Computed values

crystal & case & functional & remark & E$_B$(Ge 3d5/2) (adsorbate-free surface E$_{vac}$ = 0, calibrated to one experimental line) [eV] & XPS chemical shift of Ge 3d5/2 from the substrate component [eV] \\
\hline
Ge(100)-(2×1), with one OH and one H on each dimer, and every OH on the same side of the row & surface Ge atom (bonded to H and 2 Ge, and to F of the adsorbate; 1.6 Å below the adsorbate-free surface's top heavy atom) beside reacted F2 (split into 2 × F (on Ge)), coverage 0.78 per nm² & PBEsol ΔSCF on r2SCAN+rVV10 geometries & a 3p hole stands in for the 3d one; other products may be lower & 34.75 & 0.88 \\